DFT results

| Crystal | Space group | Case | Theory | Remark | Result |
|---|---|---|---|---|---|
| AgInSe2 | R-3m | Sr substituting for In, 1 in 7 | SevenNet-l3i5 (machine-learned potential) | - | substitution energy -2.75 eV |
| Sn₃NiPt₂La₃ | - | thin (10-10)-oriented layer, about 13 Å thick (on the ordered crystal's own axes), with Y for the outermost La | DFT-HSE06 | - | density of states N(E) averaged over approximately EF ± 0.2 eV 0.393 states/eV per atom |
| Ga₂Na₂SSe₃ | C2 | neutral v_Ga, 48-atom cell, from the pure elements | DFT-HSE06 | doubtful: it includes the strain energy of another functional's geometry | E_form 4.18 eV |
| NiIrCr | P2₁/m | (010) surface, 10.4 Å film | TM | - | WF 5.26 eV |